First-principles data

formula	system	method	remark	H dissociation energy to interstitial H 5.4 Å into a-HfO2, EF at the VBM of a-In2O3 [eV]	Eb (positive if bound) vs. interstitial H 5.4 Å into amorphous HfO2, EF at mid-gap of amorphous In2O3 [eV]	binding energy (positive if bound) relative to interstitial H 5.4 Å into the amorphous HfO2, Fermi level at the CBM of amorphous In2O3 [eV]
H-decorated O vacancy near the interface of amorphous HfO2 on amorphous In2O3	1.0 Å from interface 1 on the amorphous HfO2 side	DFT-r2SCAN	one site in one model; a lower structure may be missing; the passivant doesn't stay bonded at the defect; a nearby site is lower; a lower state of another sort isn't counted; its depth differs with its charge; not checked against measurements	0.21	0.21	0.21